First-principles data

Ba3GaN3 (space group P63/m) by r²SCAN -> heat of formation -0.70 eV/atom
V5MnCl12 (space group P-3m1, #164), temperature: 300 by Boltzmann equation in r2SCAN+U+rVV10 (remark: without scattering by spins) -> average lattice thermal conductivity at 300 K (dispersion-corrected r2SCAN+U) 10.6 W/(m·K), lattice thermal conductivity along the least conductive direction at 300 K (BTE, r2SCAN+U) 0.76 W/(m·K), κ_lat anisotropy ratio (max/min) at 300 K from BTE calculations using r2SCAN with a Hubbard U correction 20.44
Al2GaCa3KGe3O14 (space group P1, #1) by r2SCAN+rVV10 -> modulus of rigidity (G) 43 GPa, Young's modulus E 112 GPa
W2Li2O7 (space group C2, #5) by r2SCANh, of the electrons alone, at long wavelengths -> Δn 0.246, refractive index 1.980